We ran r2SCAN+rVV10 on Hf3USe8 (C2/m) and found that its mean Bader basin volume (U) is 19.9 Å³, its mean Bader basin volume (Hf) is 13.3 Å³ and its mean Bader basin volume (Se) is 33.1 Å³.
We ran r2SCAN+rVV10 on Ce2CaRb2Se6 (C2/m) and found that its mean Bader basin volume (Rb) is 29.6 Å³, its mean Bader basin volume (Ca) is 14.2 Å³, its mean Bader basin volume (Ce) is 19.6 Å³ and its mean Bader basin volume (Se) is 40.3 Å³.
When ordered Y2Ga0.5Al0.5 (C2/c) is calculated with r²SCAN, the mean Bader basin volume (Y) is 23.0 Å³, the mean Bader basin volume (Ga) is 33.0 Å³ and the mean Bader basin volume (Al) is 43.3 Å³.
When Rb3CmO4 (P2/c) is calculated with r²SCAN, the mean Bader basin volume (Rb) is 25.9 Å³, the mean Bader basin volume (Cm) is 15.6 Å³ and the mean Bader basin volume (O) is 16.8 Å³.